Computed values

[PBE0] beta-Si3N4 (P63/m), Hf on Si's site next to P on Si's site (remark: some electrons of Hf_Si–P_Si(-5) may be the host's own; Hf_Si–P_Si(-5) may not be converged): transition level above valence band (-3/-5) = 5.73 eV
[DD-RSH-CAM] Ca4SiN4 (P21/c), P on Si's site: transition level above valence band (+1/0) = 2.89 eV, transition level below conduction band (+1/0) = 0.03 eV
[DD-RSH-CAM] open-framework Si (Si24) (Cmcm), interstitial Cu: transition level above valence band (+1/0) = 0.97 eV, transition level below conduction band (+1/0) = 0.03 eV [expt.: Si (Fd-3m): defect level below the conduction band = 0.15 eV (for Cu, donor, interstitial Cu)]
[r²SCAN+rVV10 with HSE06 band edges] olivine-type Ca2SiSe4, antisite Si on the Se sublattice (Si_Se), on the 8d position, fractional coordinates 0.17, 0.54, 0.26 (remark: further charges may be stable): transition level above valence band (+4/+2) = 0.43 eV, transition level below conduction band (+4/+2) = 3.02 eV, transition level above valence band (+2/+1) = 0.91 eV, transition level below conduction band (+2/+1) = 2.54 eV, transition level above valence band (+1/0) = 1.33 eV, transition level below conduction band (+1/0) = 2.12 eV